First-principles data

With r2SCAN, we obtain for Sc2GaAlN4 in I-4, no. 82 (+2.4% isotropic strain within the (001) plane) an εzz (z normal to the (001) plane) of -4.083 %.
Calculations on BaTeI in Immm, no. 71 with GW (G0W0@HSE06) yield a calculated band gap of 2.78 eV.
With PBEsol, we obtain for InGaSe3 in P63/mmc a compression modulus of 62 GPa.
With PBEsol, we obtain for perovskite KTaO3 (+1.2% shear, axes [110] and [001]) an average nearest-neighbor distance ⟨dNN⟩ of 2.155 Å, a shortest O–X distance (X in the first shell) of 1.993 Å and a longest O–neighbour distance in the first coordination sphere of 1.993 Å.